Simulation summary

| crystal | space group | functional | density of states within about 0.2 eV of the Fermi energy [states/eV per atom] | avg. Fermi velocity v_F [10⁵ m/s] |
|---|---|---|---|---|
| intermetallic MgPd2Sn | Fm-3m | r2SCAN-L | 0.355 | 9.685 |